transition-state theory on rev-vdW-DF2//r²SCAN+rVV10 (no better than guessing on published processes) run on adsorbate-free Ru(0001) against model SiOCH (methylated a-SiO2, 2.8 Si-bound CH3 and 1.4 OH per square nanometre), initial uptake of tricarbonyl(trimethylenemethane)ruthenium after the inhibitor benzaldehyde (100 Pa; a full layer wherever it stays), precursor at 10 Pa (remark: this method missed its lab check on sticking probabilities; first steps on ideal surfaces, not a film's selectivity; one patch of a glass that a learned potential made; the slab may have a lower form; this approach missed its lab check on selectivity; uptake on Ru(0001) may be too high; uptake on SiOCH is rough) finished: log10 of the uptake rate on Ru(0001) over that on SiOCH (150 °C) = -7.8